DFT results

When EuPb$_{2}$Bi$_{2}$ [#164] is calculated with r²SCAN+rVV10, the ρ is 8.99 g/cm³, the cohesive energy per atom is 3.13 eV/atom and the Fermi-level density of states is 0.142 per eV per atom.
We ran r²SCAN+rVV10 on LaAu$_{3}$O$_{6}$ [#12] and found that its ρ is 9.27 g/cm³ and its cohesive energy per atom is 4.41 eV/atom.
We ran r2SCAN meta-GGA on Pt5TlP [P4/mmm] and found that its ρ is 17.82 g/cm³, its decomposition energy ΔE$_{d}$ (compound minus competing phases) is -9 meV per atom, its cohesive energy per atom is 5.13 eV/atom and its Fermi-level density of states is 0.19 per eV per atom.
When HgSbO$_{3}$ [#2] is calculated with r2SCAN meta-GGA, the ρ is 8.13 g/cm³, the decomposition energy ΔE$_{d}$ (compound minus competing phases) is 113 meV per atom and the cohesive energy per atom is 3.38 eV/atom.
When SrHF [#131] is calculated with r2SCAN meta-GGA, the ρ is 3.65 g/cm³, the decomposition energy ΔE$_{d}$ (compound minus competing phases) is 17 meV per atom and the cohesive energy per atom is 4.10 eV/atom.
We ran r2SCAN meta-GGA on Dy2NiSi2 [Immm] and found that its ρ is 7.77 g/cm³, its decomposition energy ΔE$_{d}$ (compound minus competing phases) is 65 meV per atom and its Fermi-level density of states is 0.53 per eV per atom.
When AcCoO$_{3}$ [#221] is calculated with r²SCAN+U, the ρ is 9.18 g/cm³ and the decomposition energy ΔE$_{d}$ (compound minus competing phases) is 5 meV per atom.
We ran r²SCAN+rVV10 on KIrTe$_{2}$ [#166] and found that its ρ is 7.31 g/cm³ and its cohesive energy per atom is 4.00 eV/atom.
When LaCuOSe [#129] is calculated with r²SCAN+rVV10, the ρ is 6.92 g/cm³, the decomposition energy ΔE$_{d}$ (compound minus competing phases) is -48 meV per atom and the cohesive energy per atom is 5.72 eV/atom.
We ran r²SCAN+rVV10 on InSnAsO$_{6}$ [#149] and found that its ρ is 6.61 g/cm³ and its cohesive energy per atom is 4.61 eV/atom.
When AlB2-type ThAl$_{2}$ is calculated with r2SCAN meta-GGA, the ρ is 6.76 g/cm³, the cohesive energy per atom is 4.88 eV/atom and the Fermi-level density of states is 0.14 per eV per atom. Measurements on it find a density of 6.84 g/cm³ (AlB2 type, powder, experimental density).
We ran r2SCAN meta-GGA on ReMn$_{3}$Os$_{2}$ [#123] and found that its ρ is 14.99 g/cm³, its cohesive energy per atom is 5.58 eV/atom and its Fermi-level density of states is 0.674 per eV per atom.
We ran r2SCAN meta-GGA on SrNbF$_{7}$ [#149] and found that its ρ is 3.26 g/cm³, its decomposition energy ΔE$_{d}$ (compound minus competing phases) is 134 meV per atom and its cohesive energy per atom is 5.19 eV/atom.
When LaTi$_{3}$SnSb$_{3}$ [#69] is calculated with r2SCAN meta-GGA, the ρ is 6.88 g/cm³, the decomposition energy ΔE$_{d}$ (compound minus competing phases) is 5 meV per atom, the cohesive energy per atom is 4.36 eV/atom and the Fermi-level density of states is 0.53 per eV per atom.
We ran r2SCAN meta-GGA on Mg$_{2}$Ga [#190] and found that its ρ is 3.33 g/cm³, its decomposition energy ΔE$_{d}$ (compound minus competing phases) is -4 meV per atom, its cohesive energy per atom is 2.24 eV/atom and its Fermi-level density of states is 0.31 per eV per atom. Experiment gives it a density of 3.25 g/cm³ (single crystal, X-ray density).
We ran r²SCAN+rVV10 on AlVO4 [R32] and found that its ρ is 2.07 g/cm³, its decomposition energy ΔE$_{d}$ (compound minus competing phases) is 114 meV per atom and its cohesive energy per atom is 6.12 eV/atom.
We ran r2SCAN meta-GGA on ZnP$_{2}$H$_{2}$ [#5] and found that its ρ is 2.76 g/cm³, its decomposition energy ΔE$_{d}$ (compound minus competing phases) is 58 meV per atom and its cohesive energy per atom is 2.73 eV/atom.
We ran r²SCAN+rVV10 on LiYTe$_{2}$ [#166] and found that its ρ is 5.11 g/cm³ and its cohesive energy per atom is 4.27 eV/atom.
When orthorhombic Al$_{2}$W$_{3}$O$_{12}$ is calculated with r2SCAN meta-GGA, the ρ is 5.06 g/cm³, the decomposition energy ΔE$_{d}$ (compound minus competing phases) is 12 meV per atom and the cohesive energy per atom is 6.43 eV/atom. In experiments on it, the density is 5080 kg/m³, or 5.08 g/cm³.
When Nd$_{2}$O$_{2}$Se [#164] is calculated with r2SCAN meta-GGA, the ρ is 6.78 g/cm³ and the decomposition energy ΔE$_{d}$ (compound minus competing phases) is -119 meV per atom.
When GdLu$_{2}$Cd$_{3}$ [#63] is calculated with r2SCAN meta-GGA, the ρ is 9.11 g/cm³, the decomposition energy ΔE$_{d}$ (compound minus competing phases) is 60 meV per atom, the cohesive energy per atom is 2.92 eV/atom and the Fermi-level density of states is 0.61 per eV per atom.
When tetragonal PbTiO3 [P4mm] is calculated with rev-vdW-DF2, the ρ is 7.75 g/cm³ and the decomposition energy ΔE$_{d}$ (compound minus competing phases) is -42 meV per atom. In experiments on PbTiO3 (P4mm), the density is 7.9 g/cm³ (single crystal).
When CrB-type LaGa [Cmcm] is calculated with r2SCAN meta-GGA, the ρ is 6.18 g/cm³, the decomposition energy ΔE$_{d}$ (compound minus competing phases) is -14 meV per atom, the cohesive energy per atom is 4.08 eV/atom and the Fermi-level density of states is 0.65 per eV per atom.
We ran r2SCAN meta-GGA on PdBi [Cmcm] and found that its ρ is 12.19 g/cm³, its decomposition energy ΔE$_{d}$ (compound minus competing phases) is 47 meV per atom, its cohesive energy per atom is 3.44 eV/atom and its Fermi-level density of states is 0.43 per eV per atom. In experiments on PdBi (sobolevskite, P63/mmc), the density is 11.88 g/cm³ (X-ray density).
When ThUSi [#11] is calculated with r2SCAN meta-GGA, the ρ is 11.22 g/cm³, the cohesive energy per atom is 5.79 eV/atom and the Fermi-level density of states is 0.952 per eV per atom.
We ran DFT (PBE) on BaRhGe$_{3}$ [#107] and found that its ρ is 7.03 g/cm³, its decomposition energy ΔE$_{d}$ (compound minus competing phases) is -29 meV per atom, its cohesive energy per atom is 4.34 eV/atom and its Fermi-level density of states is 0.38 per eV per atom.
When CsBS2 [C2/c] is calculated with r²SCAN+rVV10, the ρ is 3.40 g/cm³, the decomposition energy ΔE$_{d}$ (compound minus competing phases) is 9 meV per atom and the cohesive energy per atom is 4.34 eV/atom.
We ran r2SCAN meta-GGA on CaLuPd$_{2}$ [#225] and found that its ρ is 8.68 g/cm³, its cohesive energy per atom is 4.44 eV/atom and its Fermi-level density of states is 0.47 per eV per atom.
We ran r2SCAN meta-GGA on LaGdAc2O6 [Pm] and found that its ρ is 8.31 g/cm³, its decomposition energy ΔE$_{d}$ (compound minus competing phases) is 32 meV per atom and its cohesive energy per atom is 6.82 eV/atom.
We ran r2SCAN meta-GGA on Pd2Pt2Se [Cmcm] and found that its ρ is 12.75 g/cm³, its cohesive energy per atom is 4.53 eV/atom and its Fermi-level density of states is 0.839 per eV per atom.
We ran r²SCAN+D4 on BOCl [#29] and found that its ρ is 2.73 g/cm³ and its decomposition energy ΔE$_{d}$ (compound minus competing phases) is 91 meV per atom.
When Y$_{2}$RuGe [#225] is calculated with r2SCAN meta-GGA, the ρ is 6.96 g/cm³, the decomposition energy ΔE$_{d}$ (compound minus competing phases) is 218 meV per atom, the cohesive energy per atom is 5.11 eV/atom and the Fermi-level density of states is 0.51 per eV per atom.